Computed values

MgIn₂Al (P4mm) | r2SCAN | indium 5s density of states at the Fermi energy per eV per indium atom 0.14 | indium 5p density of states at the Fermi energy per eV per indium atom 0.29 | aluminum 3p density of states at the Fermi energy per eV per aluminum atom 0.38
Cu15Si4 (I-43d) | r2SCAN | copper 3d density of states at the Fermi energy per eV per copper atom 0.073 | silicon 3p density of states at the Fermi energy per eV per silicon atom 0.31
La₂Pt₂Zn₃ (C2/m) | r2SCAN | lanthanum 5d density of states at the Fermi energy per eV per lanthanum atom 0.79 | lanthanum 4f density of states at the Fermi energy per eV per lanthanum atom 0.089 | platinum 5d density of states at the Fermi energy per eV per platinum atom 0.15 | zinc 3d density of states at the Fermi energy per eV per zinc atom 0.008
Sc₁₂Ni₆Si (Im3̄) | r2SCAN | scandium 3d density of states at the Fermi energy per eV per scandium atom 1.29 | nickel 3d density of states at the Fermi energy per eV per nickel atom 0.45 | silicon 3p density of states at the Fermi energy per eV per silicon atom 0.25
RhGaSn₃ (C2/m) | r2SCAN | rhodium 4d density of states at the Fermi energy per eV per rhodium atom 0.27 | gallium 4s density of states at the Fermi energy per eV per gallium atom 0.085 | gallium 4p density of states at the Fermi energy per eV per gallium atom 0.22 | tin 5s density of states at the Fermi energy per eV per tin atom 0.057 | tin 5p density of states at the Fermi energy per eV per tin atom 0.30
TiRh₂Sn₂ (Pmmn) | r2SCAN | titanium 3d density of states at the Fermi energy per eV per titanium atom 0.65 | rhodium 4d density of states at the Fermi energy per eV per rhodium atom 0.37 | tin 5s density of states at the Fermi energy per eV per tin atom 0.032 | tin 5p density of states at the Fermi energy per eV per tin atom 0.19
Hf₅ZnIn₄ (P4/mmm) | r2SCAN | hafnium 5d density of states at the Fermi energy per eV per hafnium atom 0.91 | zinc 3d density of states at the Fermi energy per eV per zinc atom 0.023 | indium 5s density of states at the Fermi energy per eV per indium atom 0.020 | indium 5p density of states at the Fermi energy per eV per indium atom 0.18
Sr₂LaMg (P4mm) | r2SCAN | strontium 4d density of states at the Fermi energy per eV per strontium atom 0.59 | lanthanum 5d density of states at the Fermi energy per eV per lanthanum atom 1.23 | lanthanum 4f density of states at the Fermi energy per eV per lanthanum atom 0.11
NbMnFeGe (F-43m) | r2SCAN | niobium 4d density of states at the Fermi energy per eV per niobium atom 0.26 | manganese 3d density of states at the Fermi energy per eV per manganese atom 0.55 | iron 3d density of states at the Fermi energy per eV per iron atom 0.50 | germanium 4s density of states at the Fermi energy per eV per germanium atom 0.011 | germanium 4p density of states at the Fermi energy per eV per germanium atom 0.088
Hf2Cu7 (C2/m) | r2SCAN | hafnium 5d density of states at the Fermi energy per eV per hafnium atom 1.17 | copper 3d density of states at the Fermi energy per eV per copper atom 0.14
Sr2Zn3In4Sn (P-4m2) | r2SCAN | strontium 4d density of states at the Fermi energy per eV per strontium atom 0.27 | zinc 3d density of states at the Fermi energy per eV per zinc atom 0.007 | indium 5s density of states at the Fermi energy per eV per indium atom 0.032 | indium 5p density of states at the Fermi energy per eV per indium atom 0.29 | tin 5s density of states at the Fermi energy per eV per tin atom 0.055 | tin 5p density of states at the Fermi energy per eV per tin atom 0.20
Mg₂AgGa₂Al₂ (C2/m) | r2SCAN | silver 4d density of states at the Fermi energy per eV per silver atom 0.038 | gallium 4s density of states at the Fermi energy per eV per gallium atom 0.074 | gallium 4p density of states at the Fermi energy per eV per gallium atom 0.32 | aluminum 3p density of states at the Fermi energy per eV per aluminum atom 0.29
CaPtCd₂ (Pnma) | r2SCAN | calcium 3d density of states at the Fermi energy per eV per calcium atom 0.41 | platinum 5d density of states at the Fermi energy per eV per platinum atom 0.19 | cadmium 4d density of states at the Fermi energy per eV per cadmium atom 0.008
Cu₂NbGe (P4/mmm) | r2SCAN | copper 3d density of states at the Fermi energy per eV per copper atom 0.13 | niobium 4d density of states at the Fermi energy per eV per niobium atom 1.00 | germanium 4s density of states at the Fermi energy per eV per germanium atom 0.001 | germanium 4p density of states at the Fermi energy per eV per germanium atom 0.080
Fe₅PdPt₆ (Cmmm) | r2SCAN | iron 3d density of states at the Fermi energy per eV per iron atom 0.67 | palladium 4d density of states at the Fermi energy per eV per palladium atom 0.38 | platinum 5d density of states at the Fermi energy per eV per platinum atom 0.24
TiCoPtGa (F4̄3m) | r2SCAN | titanium 3d density of states at the Fermi energy per eV per titanium atom 0.39 | cobalt 3d density of states at the Fermi energy per eV per cobalt atom 0.089 | platinum 5d density of states at the Fermi energy per eV per platinum atom 0.089 | gallium 4s density of states at the Fermi energy per eV per gallium atom 0.004 | gallium 4p density of states at the Fermi energy per eV per gallium atom 0.078
Nb₄RuPt₃ (Pmmm) | r2SCAN | niobium 4d density of states at the Fermi energy per eV per niobium atom 0.94 | ruthenium 4d density of states at the Fermi energy per eV per ruthenium atom 0.59 | platinum 5d density of states at the Fermi energy per eV per platinum atom 0.23
Sr₂CuS₃ (Immm) | r2SCAN | strontium 4d density of states at the Fermi energy per eV per strontium atom 0.016 | copper 3d density of states at the Fermi energy per eV per copper atom 0.20 | sulfur 3p density of states at the Fermi energy per eV per sulfur atom 0.13
CaAu₇In₂Si₂ (C2/m) | r2SCAN | calcium 3d density of states at the Fermi energy per eV per calcium atom 0.38 | gold 5d density of states at the Fermi energy per eV per gold atom 0.073 | indium 5s density of states at the Fermi energy per eV per indium atom 0.12 | indium 5p density of states at the Fermi energy per eV per indium atom 0.56 | silicon 3p density of states at the Fermi energy per eV per silicon atom 0.24
HfZn₂In (P4/mmm) | r2SCAN | hafnium 5d density of states at the Fermi energy per eV per hafnium atom 0.82 | zinc 3d density of states at the Fermi energy per eV per zinc atom 0.010 | indium 5s density of states at the Fermi energy per eV per indium atom 0.007 | indium 5p density of states at the Fermi energy per eV per indium atom 0.17
KTl₃Np₂Te₆ (C2/m) | r²SCAN+rVV10 | thallium 6s density of states at the Fermi energy per eV per thallium atom 0.17 | thallium 6p density of states at the Fermi energy per eV per thallium atom 0.026 | neptunium 6d density of states at the Fermi energy per eV per neptunium atom 0.14 | neptunium 5f density of states at the Fermi energy per eV per neptunium atom 0.64 | tellurium 5s density of states at the Fermi energy per eV per tellurium atom 0.006 | tellurium 5p density of states at the Fermi energy per eV per tellurium atom 0.34
Ti₄V₂Ge₃C₃ (C2/c) | r2SCAN | titanium 3d density of states at the Fermi energy per eV per titanium atom 0.65 | vanadium 3d density of states at the Fermi energy per eV per vanadium atom 1.07 | germanium 4s density of states at the Fermi energy per eV per germanium atom 0.016 | germanium 4p density of states at the Fermi energy per eV per germanium atom 0.20 | carbon 2p density of states at the Fermi energy per eV per carbon atom 0.052
CuTi2Se4 (C2/m) | r2SCAN | copper 3d density of states at the Fermi energy per eV per copper atom 0.13 | titanium 3d density of states at the Fermi energy per eV per titanium atom 1.46 | selenium 4p density of states at the Fermi energy per eV per selenium atom 0.12
CaFeCoC₂ (I4̄m2) | r2SCAN | calcium 3d density of states at the Fermi energy per eV per calcium atom 0.21 | iron 3d density of states at the Fermi energy per eV per iron atom 0.78 | cobalt 3d density of states at the Fermi energy per eV per cobalt atom 0.42 | carbon 2p density of states at the Fermi energy per eV per carbon atom 0.23
Au₅Sn₂Sb₂ (C2/m) | r²SCAN+rVV10 | gold 5d density of states at the Fermi energy per eV per gold atom 0.10 | tin 5s density of states at the Fermi energy per eV per tin atom 0.079 | tin 5p density of states at the Fermi energy per eV per tin atom 0.48 | antimony 5s density of states at the Fermi energy per eV per antimony atom 0.051 | antimony 5p density of states at the Fermi energy per eV per antimony atom 0.47
Ba₄MnPa₃O₁₂ (Im3̄m) | r2SCAN | barium 5d density of states at the Fermi energy per eV per barium atom 0.12 | manganese 3d density of states at the Fermi energy per eV per manganese atom 0.001 | protactinium 6d density of states at the Fermi energy per eV per protactinium atom 0.004 | protactinium 5f density of states at the Fermi energy per eV per protactinium atom 4.13 | oxygen 2p density of states at the Fermi energy per eV per oxygen atom 0.004
NbZnGa2 (I-4m2) | r2SCAN | niobium 4d density of states at the Fermi energy per eV per niobium atom 0.82 | zinc 3d density of states at the Fermi energy per eV per zinc atom 0.017 | gallium 4s density of states at the Fermi energy per eV per gallium atom 0.012 | gallium 4p density of states at the Fermi energy per eV per gallium atom 0.15
YPdBC (P4/nmm) | r2SCAN | yttrium 4d density of states at the Fermi energy per eV per yttrium atom 0.25 | palladium 4d density of states at the Fermi energy per eV per palladium atom 0.12 | boron 2p density of states at the Fermi energy per eV per boron atom 0.16 | carbon 2p density of states at the Fermi energy per eV per carbon atom 0.11
Ba₃Ag₄Ga₂ (C2/m) | r2SCAN | barium 5d density of states at the Fermi energy per eV per barium atom 0.62 | silver 4d density of states at the Fermi energy per eV per silver atom 0.045 | gallium 4s density of states at the Fermi energy per eV per gallium atom 0.043 | gallium 4p density of states at the Fermi energy per eV per gallium atom 1.32
Sc₂MgCrC (P4/mmm) | r2SCAN | scandium 3d density of states at the Fermi energy per eV per scandium atom 0.46 | chromium 3d density of states at the Fermi energy per eV per chromium atom 0.33 | carbon 2p density of states at the Fermi energy per eV per carbon atom 0.037
La2Ir3PdSb4 (P-4m2) | r2SCAN | lanthanum 5d density of states at the Fermi energy per eV per lanthanum atom 0.70 | lanthanum 4f density of states at the Fermi energy per eV per lanthanum atom 0.13 | iridium 5d density of states at the Fermi energy per eV per iridium atom 0.66 | palladium 4d density of states at the Fermi energy per eV per palladium atom 0.36 | antimony 5s density of states at the Fermi energy per eV per antimony atom 0.052 | antimony 5p density of states at the Fermi energy per eV per antimony atom 0.34
Sr₂ZnGa (Fm3̄m) | r2SCAN | strontium 4d density of states at the Fermi energy per eV per strontium atom 0.59 | zinc 3d density of states at the Fermi energy per eV per zinc atom 0.009 | gallium 4s density of states at the Fermi energy per eV per gallium atom 0.028 | gallium 4p density of states at the Fermi energy per eV per gallium atom 1.48